With ωB97M-V/SMD//B3LYP-D4, we obtain for the aqueous cleavage of the Si-Ge bond of SiH2(GeH3)-GeH3 (a cluster model of SiGe) by two HF (3 further explicit waters, etchant at 1 mol/L, its parts already together, direct path with no adduct) (remark: this method missed its lab check) an electronic energy of the pre-reaction complex with respect to the separated reactants of -24.1 kJ/mol, an electronic energy of the transition state relative to the separated reactants (Si-F forms, Si-Ge breaks and 5 H transfers) of 58.1 kJ/mol and an E_el(product complex) − E_el(separated reactants) of -87.0 kJ/mol.